r2SCAN+rVV10 run on NaLiS in P-43m, #215 finished: net moment = 0.0 μB per atom
PBE run on K₃BP₂ in R-3c, #167 finished: net moment = 0.0 μB per atom
r2SCAN run on K₃Zn₂Fe₂S₆ in C2/m, #12 finished: net moment = 0.0 μB per atom
r2SCAN+rVV10 run on RbNaSb₂O₆ in C2/m, #12 finished: net moment = 0.0 μB per atom
r2SCAN run on GdCuGa₃ in I4mm, #107 (remark: the magnetic order is undecided) finished: net moment = 1.4 μB per atom
r2SCAN run on CrVO₄ in C2, #5 finished: net moment = 0.5 μB per atom
r2SCAN+rVV10 run on Lu₂Mn₃Se₆ in C222, #21 finished: net moment = 0.5 μB per atom
PBE run on Lu3O4I in Cmcm finished: net moment = 0.0 μB per atom
r2SCAN run on alpha-MgPd₃ in I4/mmm, #139 finished: net moment = 0.0 μB per atom
r2SCAN+rVV10 run on Hg₂TeSe in P3₂21, #154 finished: net moment = 0.0 μB per atom
r2SCAN run on MoSi₂P₄ in P6₃/mmc, #194 finished: net moment = 0.0 μB per atom
r2SCAN run on NaLiCO₃ in P1, #1 finished: net moment = 0.0 μB per atom